Simulation summary

Se1 Sr3 Te2 (#164)
functional: r2SCAN
remark: without LO-TO splitting
highest optical phonon frequency at Γ: 166 cm-1

MoTaSe4 (P-6m2)
functional: r2SCAN+D3(BJ)
density of states within about 0.2 eV of the Fermi energy: 0.411 states/eV per atom

germanium disulphide (#122), +1.2% (110) biaxial strain
functional: PBEsol
elastic strain energy: 0.878 meV atom⁻¹
mean biaxial stress (tension positive): 0.503 GPa

In1 Te1 Zn5 (#123)
functional: OFR2
E<sub>form</sub>: 0.11 eV atom⁻¹

Ag1 Cu1 Ga1 Sc1 (#216)
functional: vdW-DF-cx
remark: doubtful: it includes the strain energy of another functional's geometry
E<sub>form</sub>: -0.34 eV atom⁻¹

Ca4P2IBr (P2/m)
functional: r2SCAN
m<sub>h</sub>* (harmonic average over directions): 0.862 m_0

LaNiCuGa (R3m), -1.5% uniaxial strain along [1-100]
functional: MACE-MPA-0 (machine-learned potential)
elastic strain energy: 1.278 meV atom⁻¹
axial stress under uniaxial loading (tensile positive): -1.439 GPa

Cs1 La2 O4 Rb1 (#187), (0001) biaxial strain, ε<sub>∥</sub> = +3%, ε<sub>⊥</sub> = 0
functional: r2SCAN+D3(BJ)
elastic strain energy: 23.16 meV atom⁻¹
mean biaxial stress (tension positive): 5.771 GPa

ordered YTe<sub>0.5</sub>Se<sub>0.5</sub> (#160), [11-20] axis strained uniaxially by +1.5%
functional: HSE06
density of states within about 0.2 eV of the Fermi energy: 0.101 states/eV per atom
elastic strain energy: 1.613 meV atom⁻¹
axial stress under uniaxial loading (tensile positive): 1.303 GPa

Cs2 K1 Rb1 S2 (#115)
functional: PBEsol
C44: 4.33 GPa
maximum zone-centre phonon frequency ω<sub>max</sub> of the modelled cell: 177.9 cm-1
enthalpy of mixing ΔH<sub>mix</sub> from the P-4m2 end members Rb<sub>3</sub>KS<sub>2</sub> and Cs<sub>3</sub>KS<sub>2</sub>: 8.552 meV atom⁻¹
polycrystalline Poisson's ratio ν (Hill average): 0.340
polycrystalline longitudinal sound velocity: 2.802 km s⁻¹
transverse acoustic velocity v<sub>T</sub> in polycrystalline form: 1.379 km s⁻¹

aluminium orthovanadate (#13)
functional: PBEsol
theoretical electronic band gap: 1.50 eV

BaAgBiSe3 (P21/m)
functional: PBEsol
remark: without LO-TO splitting
highest optical phonon frequency at Γ: 159 cm-1

Pd1 Pt1 Si4 (#123)
functional: HISS
volume per atom: 15.6 Å³ per atom

K1 Rh1 Te2 (#164)
functional: PBEsol
B<sub>0</sub>: 46 GPa

La1 Li1 O1 S1 (#129)
functional: PBEsol
wavenumber of the lowest-lying optical phonon at the Brillouin zone centre (negative if imaginary): 90.06 cm-1
isotropic average of the lattice thermal conductivity tensor at 300 K: 8.368 W m⁻¹ K⁻¹
basal-plane (⊥ c) lattice thermal conductivity at T = 300 K: 10.87 W m⁻¹ K⁻¹
orientation-averaged phonon thermal conductivity at 300 K for isotopically pure material: 8.556 W m⁻¹ K⁻¹

K4 Ni1 S8 Sb2 (#2), cell parameters taken from K<sub>4</sub>NiP<sub>2</sub>S<sub>8</sub>
functional: GW (G₀W₀@r2SCAN)
theoretical electronic band gap: 2.48 eV